Simulation summary

When calcium sulfide (100) [Fm3̄m] on RbLuS₂(101̄1) [R3̄m], coincidence cell 2 is calculated with r2SCAN+rVV10, the ideal work of separation is 0.328 J/m2, the minimum interfacial distance is 2.99 angstrom and the interface dipole potential step ΔV is 1.24 eV. We ran r2SCAN+rVV10 with HSE06 band edges on rubidium fluoride (100) [Fm3̄m] on Bi₂In₄S₉(100) [P2₁/m] and found that its valence band offset of RbF with respect to Bi₂In₄S₉ is -2.93 eV and its conduction band offset of RbF with respect to Bi₂In₄S₉ is 2.51 eV. When B1 Hf1 [Cmcm, orthorhombic] (partner: GaN(10-10)) is calculated with PBEsol with HSE06's edges, the electron Schottky barrier ΦBn at the interface with GaN(101̄0) from PBEsol using HSE06 band edges is 1.12 eV and the hole Schottky barrier ΦBp at the interface with GaN(101̄0) from PBEsol using HSE06 band edges is 2.08 eV. When B1 Ni2 Ta3 [P6₃/mcm, hexagonal] is calculated with a learned potential, on a structure that the potential relaxed and DFT didn't, the MLIP-relaxed volume (no DFT relaxation) is 14.25 Å^3/atom, the formation energy from a machine-learning potential on its own relaxed structure without DFT relaxation is -0.047 eV/atom and the ML-potential decomposition energy (negative if stable, structure relaxed by the potential and not by DFT) is 418 meV/atom. When the hafnium diboride/beryllium telluride (001) contact is calculated with r2SCAN with HSE06 band edges (remark: this method failed a lab check: a barrier's change between two contacts on one III–V crystal; this method failed a lab check: a barrier's change between two nitrides or other such compounds on Si or Ge), the φBn is 1.09 eV and the φBp is 1.31 eV. When Ti₅Si₄(001) [P4₁2₁2] on calcium oxide (100) [Fm3̄m] is calculated with r2SCAN+rVV10 (remark: this method failed a lab check: work of separation), the ideal work of separation is 1.39 J/m2. When Pnma LaYO3(001) on F-43m SiC(110) is calculated with r2SCAN+rVV10 with HSE06 band edges, the valence band offset of LaYO₃ with respect to SiC is -1.68 eV and the conduction band offset of LaYO₃ with respect to SiC is 2.46 eV. We ran r2SCAN+rVV10 on titanium aluminum carbide 312 (0001) [P6₃/mmc] on aluminum nitride (0001)A [P6₃mc] and found that its minimum interfacial distance is 1.98 angstrom and its interface dipole potential step ΔV is -0.700 eV. We ran r2SCAN+U on Al1 Fe1 Na2 O4 [P2₁, monoclinic] and found that its formation energy is -2.33 eV/atom. When the (100) surface of LaYScAlO6 [P21] is calculated with r²SCAN, the E_surf is 1.43 J/m2. We ran r2SCAN+rVV10 on titanium nitride (100) [Fm3̄m] on chromium monoboride (010) [Cmcm], coincidence cell 2 and found that its ideal work of separation is 2.61 J/m2, its minimum interfacial distance is 2.13 angstrom and its work function difference (TiN minus CrB) is -1.44 eV. We ran r2SCAN+rVV10 on P6/mmm LaCu2(10-11) on Pmc21 AlGaN2(110) [wurtzite (10-10)], fit 2 (remark: this method failed a lab check: work of separation) and found that its ideal work of separation is 2.59 J/m2. When F-43m AlSb(110) on F-43m SiC(110) is calculated with r2SCAN+rVV10 with HSE06 band edges, the valence band offset of AlSb with respect to SiC is 1.46 eV and the conduction band offset of AlSb with respect to SiC is 0.794 eV. We ran HSE06 + spin-orbit coupling on the In₀.₁₈₇₅Al₀.₁₂₅Ga₀.₆₈₇₅As/Al₀.₂₅Ga₀.₇₅As₀.₆₂₅Sb₀.₃₇₅ interface (substrate: GaAs(001)) and found that its conduction band offset of Al₀.₂₅Ga₀.₇₅As₀.₆₂₅Sb₀.₃₇₅ with respect to In₀.₁₈₇₅Al₀.₁₂₅Ga₀.₆₈₇₅As is 0.368 eV, its valence band offset of In₀.₁₈₇₅Al₀.₁₂₅Ga₀.₆₈₇₅As with respect to Al₀.₂₅Ga₀.₇₅As₀.₆₂₅Sb₀.₃₇₅ is -0.417 eV, its calculated bandgap of In₀.₁₈₇₅Al₀.₁₂₅Ga₀.₆₈₇₅As is 1.23 eV and its calculated bandgap of Al₀.₂₅Ga₀.₇₅As₀.₆₂₅Sb₀.₃₇₅ is 1.18 eV. We ran r2SCAN+rVV10 on Al2 Br8 Ge1 Hg4 Te5 [I4̄, tetragonal] and found that its theoretical density is 5.83 g/cm3, its formation energy ΔEcp relative to the most competing phases is 82 meV/atom and its atomisation energy per atom is 2.53 eV/atom. When calcium oxide (100) [Fm3̄m] on ScAl₃C₃(101̄4) [P6₃/mmc], coincidence cell 2 is calculated with r2SCAN+rVV10, the ideal work of separation is 1.77 J/m2, the minimum interfacial distance is 1.80 angstrom and the interface dipole potential step ΔV is -3.11 eV.